First-principles data

compound & case & theory & remark & result \\
\hline
SiO$_2$(101) (α-cristobalite, 4.9 single silanols/nm²) & reaction Y-O-H* + ZnEt2 → Y-O-ZnEt* + C2H6 (next cycle's ligand exchange; following O-H* + YCp3 → O-Y(C5H5)2* + CpH and then O-Y(C5H5)2* + H2O → O-Y(C5H5)(OH)* + CpH and then O-Y(C5H5)(OH)* + H2O → O-Y(OH)2* + CpH; the grafted Y is bonded to three O and one OH of the surface), calculated in a cell of 1.63 square nanometers & RPBE//r2SCAN+rVV10 & r2SCAN+rVV10 missed its lab check on barriers; a surface group had already gained or lost an atom, unlike in the equation; the reference surface relaxed to a lower form; the starting fragment isn't quite the equation's & reaction barrier with respect to the adsorbed initial state 1.02 eV; transition state energy E$_{TS}$ referenced to the non-interacting reactants 1.29 eV; reverse activation energy relative to the adsorbed products 1.76 eV; largest energy rise from any state to any later state along the reaction coordinate, including product desorption 1.29 eV \\
baddeleyite (zirconia) & nitrogen-on-oxygen substitution (N$_{O}$), O site with 3 Zr ligands, mean bond length 2.09 Å, net spin moment 0 μB when the charge is +5 and 1 μB when it is +4 & r²SCAN & it has rearranged away from the named sites & configuration coordinate displacement ΔQ for the +5/+4 transition 2.16 amu^½ Å; maximum atomic displacement between charge states +5 and +4 0.24 Å \\
SiH$_2$(ads) → SiH(ads) + H(ads) on Si-terminated tetragonal MoSi$_2$(112) & - & harmonic transition-state theory on optB88-vdW//rev-vdW-DF2 & the same calculation in rev-vdW-DF2 missed its lab check on barriers & log10(k$_1$/s⁻¹), forward step, T = 200 °C 6.4; log10(k$_1$/s⁻¹), forward step, T = 300 °C 7.4; log10(k$_1$/s⁻¹), forward step, T = 400 °C 8.2 \\
O dangling bond (backed by one Ge) with Cl in place of the O near the interface of GeO2 on Ge(001) & z = 5.0 Å into amorphous GeO$_2$, with z = 0 at interface 2 & HSE & one site in one model; shallow levels aren't counted & defect charge stable across the Ge bandgap 0.00 e \\
shorted MIM capacitor with a wurtzite GaN(0001) dielectric and V(110) electrodes & 8 cation layers, body-centred cubic V strained to fit the film, single domain & RPBE on r2SCAN+rVV10 geometries & the same calculation in r2SCAN+rVV10 missed its lab check; an interface reacted; a band edge is near the Fermi level in r2SCAN+rVV10, so carriers may spill into the film; includes any change in the interface's bonding & electron barrier with polarization pointing away from the electrode minus that with it pointing toward the electrode -1.08 eV \\
non-crystalline In-Zn oxide of metal composition In:Zn = 5:1 & O atom (bonded to 3 In; 3.46 Å from the defect) at an O vacancy holding one H (charge -1; as H on metal; the missing O was bonded to 3 In; nearest metals In at 1.7 Å, In at 1.9 Å, In at 2.3 Å, Zn at 3.0 Å and In at 3.8 Å) & LAK on r2SCAN geometries & such values missed their lab check; a learned potential made the glass; it may ionize in a larger cell; metals trap two of the electrons, and in HSE06 such forms are almost never as stable as charge +1 & ¹⁷O quadrupolar coupling constant C_Q 4.74 MHz \\
reaction Si2Cl6* → 2 SiCl3* on Co/Si-terminated CoSi(100) precovered with 20.5 Co per nm² & 1.17 nm² of surface per periodic cell & RPBE//rev-vdW-DF2 & the path may rise further; only an estimate, as no saddle converged; further bonds break past the saddle & transition-state energy relative to the gas-phase reactant 0.95 eV \\
amorphous multicomponent oxide with In, Ga and Zn cations in a mole ratio of 3:1:2 & In atom (bonded to 5 O and 1 H; to 6 O without the defect; 1.88 Å from the defect) at an O vacancy holding two H (charge 0; as two H on metals; the missing O was bonded to 1 In and 2 Zn; nearest metals Zn at 2.0 Å, In at 2.0 Å, Zn at 2.3 Å, In at 3.2 Å and Ga at 3.5 Å) & HSE06 on r2SCAN geometries & such values missed their lab check, which had only other elements; a learned potential made the glass & ¹¹⁵In NQCC (C_Q) -213 MHz \\
diffusion of the Si self-interstitial along the coincidence interface of tetragonal MoSi2(110) with β-Si3N4(0001) & matched at 3:1 surface cells, rotated by 29.9°, Si3N4 strained by 3.1% and 2.8% & r²SCAN & this method missed its lab check; an idealized interface & defect formation energy at the boundary minus that of the same defect in bulk MoSi$_2$ -5.55 eV \\
pristine RuO$_2$(110) & ordered monolayer of the alcohol C4H10O (R-OH → RO* + H*, R = butyl, H* on a surface anion), molecular coverage 5.1 nm⁻², 2 per periodic cell & rev-vdW-DF2 & not checked against measurements; r2SCAN+rVV10's magnetism here may be an artefact & bare-surface work function Φ$_0$ 5.68 eV \\
one Si atom on free-standing graphene with a six-atom hole (one ring) & where it lands & r2SCAN+rVV10 & - & separation from the middle plane of the host sheet 0.35 Å; Bader charge on Si 1.41 e; μ_Si (PAW sphere) 0.04 μB; nearest-neighbor distance from guest Si to sheet C 1.90 Å; largest atomic shift in the 2D host lattice 0.15 Å \\
β-phase Si$_3$N$_4$ (0001) surface functionalized with chlorine at 6.0 atoms/nm² and NH at 6.0 groups/nm² & etch step (*N)2(*NH)SiCl + HCl(g) + H2O(g) → (*N)2SiCl2···*NH2 + H2O(g) (HCl adding across the Si-N back bond (to *NH), with H2O as the proton's relay), computational cell spanning 1.50 nm² in the surface plane & r2SCAN+rVV10 & - & ZPE correction to E$_a$ (adsorbed state → TS) 0.15 eV; zero-point correction to the barrier measured from the separated reactants 0.27 eV; ZPVE correction to ΔE$_{coads}$ of the two molecules in the pre-reaction state 0.12 eV; ZPE(separated products) − ZPE(separated reactants) 0.17 eV \\
the reaction CH3CH(CH3)OH* → CH3C(CH3)OH* + H* on Mo(110) precovered with 4.5 N(CH3)2 per nm² & 1.12 nm² cell & RPBE//rev-vdW-DF2 & the layer rearranges into a higher form than its reference, and a lower one may exist; it binds differently on the clean surface & coverage-induced shift of the transition-state energy from its clean-surface value, both relative to the gas phase 2.34 eV \\
Mg-Ge co-doped wurtzite GaN with 25% Mg and 25% Ge on the cation sites & 0 GPa, one Ga$_{24}$Mg$_{12}$Ge$_{12}$N$_{48}$ quasirandom supercell, lowest of the unconstrained ferroelectric switching paths found, 48 formula units & HSE06 on r2SCAN+rVV10 geometries & - & calculated E$_{gap}$ (at the transition state) 2.42 eV \\
shorted metal-ferroelectric-metal structure of Pca2_1 HfO$_2$(001) with W(110) as top and bottom electrodes & 8 cation planes thick, bcc W strained to fit the film, abrupt single-domain model, polarization counted from cubic fluorite, with 1 O added for each outermost cation at its top interface, polarized away from the top interface & TASK on r2SCAN+rVV10 geometries & not checked against measurements & top-contact Schottky barrier for electrons minus that of the stoichiometric contact 0.36 eV \\
F segregated at the Σ3 (112)[1-10] symmetric tilt grain boundary in fcc Al & area per solute atom of 0.78 nm² & r²SCAN & not checked against measurements & free-surface segregation energy from its most stable form, off the lattice sites beside an empty Al site, in bulk Al (negative if bound) (solute left where the cleavage finds it) -1.24 eV \\